Calculated properties

rhombohedral In<sub>6</sub>SbO<sub>12</sub> [#148], (0001) facet, 3 O termination above 3 O and 3 In / r2SCAN / E<sub>surf</sub> 0.8 J m-2
tetragonal PrMn<sub>2</sub>Si<sub>2</sub> [#139], (001) facet, half a plane of Pr termination above Si / r2SCAN / E<sub>surf</sub> 1.6 J m-2
β-molybdenum digermanide [#139], (110) facet, MoGe<sub>2</sub> termination above MoGe<sub>2</sub> / r2SCAN / E<sub>surf</sub> 1.9 J m-2
monoclinic manganese antimony telluride [#12], (010) facet, MnSb<sub>2</sub>Te<sub>4</sub> termination above MnSb<sub>2</sub>Te<sub>4</sub> / r2SCAN+rVV10 / E<sub>surf</sub> 0.5 J m-2
tetragonal La<sub>4</sub>ZnGa<sub>3</sub> [#139], (001) facet, half a plane of ZnGa termination above 2 La / r2SCAN / E<sub>surf</sub> 1.1 J m-2
monoclinic In<sub>2</sub>Ti<sub>2</sub>O<sub>7</sub> [#12], (111) facet, O termination above O and In / r2SCAN / E<sub>surf</sub> 1.1 J m-2
cubic ZrIr [#221], (111) facet, half a plane of Zr termination above Ir / r2SCAN / E<sub>surf</sub> 1.6 J m-2
rhombohedral niobium(III) oxide [#148], (10-11) facet, O termination above O and 2 Nb / r2SCAN / E<sub>surf</sub> 0.9 J m-2
In2Se5 [I4/m], (100) surface, ending in 2 Se over In2Se / r2SCAN+rVV10 / E<sub>surf</sub> 0.3 J m-2
rutile (titanium dioxide), (100) facet, O termination above Ti / r2SCAN / E<sub>surf</sub> 0.9 J m-2; vs measured: TiO2 (rutile, P42/mnm): mean surface energy 2.2 J/m² (surface enthalpy)
monoclinic Bi<sub>2</sub>CoMnO<sub>6</sub> [#15], (111) facet, O (out of Bi<sub>2</sub>O<sub>2</sub>) termination above Bi<sub>2</sub>O (out of Bi<sub>2</sub>O<sub>2</sub>) and O / r2SCAN+U / E<sub>surf</sub> 0.8 J m-2
orthorhombic YCuHfS<sub>4</sub> [#74], (011) facet, half a plane of Y termination above Cu / r2SCAN / E<sub>surf</sub> 0.7 J m-2
orthorhombic phospham [#19], (100) facet, H (out of NH) termination above N, N (out of NH) and P / r2SCAN / E<sub>surf</sub> 1.2 J m-2
triclinic strontium metasilicate [#2], (011) facet, O termination above Sr / r2SCAN / E<sub>surf</sub> 0.8 J m-2
triclinic C<sub>18</sub>H<sub>28</sub>Cl<sub>4</sub>N<sub>4</sub>O<sub>10</sub>S<sub>2</sub>Zn [#2], (100) facet, H termination above H (out of CH<sub>2</sub>), half a plane of H, C, CH (out of CH<sub>2</sub>) and H / r2SCAN+rVV10 / E<sub>surf</sub> 0.1 J m-2
orthorhombic PuOsB<sub>4</sub> [#65], (110) facet, 2 B termination above Pu / r2SCAN / E<sub>surf</sub> 2.9 J m-2
hexagonal SmZnSn [#194], (10-10) facet, 0.5 Sm (out of 2 Sm) termination above Zn (out of ZnSn), Sn (out of ZnSn), 1.5 Sm (out of 2 Sm) and ZnSn / r2SCAN / E<sub>surf</sub> 1.4 J m-2
trigonal BaZn<sub>3</sub>(BO<sub>3</sub>)<sub>2</sub>F<sub>2</sub> [#147], (01-12) facet, ZnO<sub>2</sub>F termination above O / r2SCAN / E<sub>surf</sub> 0.8 J m-2
YF3 [P-3c1], (10-10) surface, ending in F over YF, F and F / r2SCAN / E<sub>surf</sub> 0.8 J m-2
CaCu2S2 [P-3m1], (10-11) surface, ending in Cu over S / r2SCAN / E<sub>surf</sub> 0.4 J m-2
cubic CaAuBi, (110) facet, half a plane of CaAuBi termination above CaAuBi / r2SCAN+rVV10 / E<sub>surf</sub> 1.0 J m-2
orthorhombic SnGe<sub>3</sub>Te<sub>4</sub> [#31], (110) facet, half a plane of Te termination above Ge / r2SCAN+rVV10 / E<sub>surf</sub> 0.4 J m-2
hexagonal BaIn<sub>2</sub>P<sub>2</sub> [#194], (0001) facet, In termination above P / r2SCAN+rVV10 / E<sub>surf</sub> 1.1 J m-2
Gd3ONSe2 [C2/m], (20-1) surface, ending in O over Gd / r2SCAN / E<sub>surf</sub> 0.6 J m-2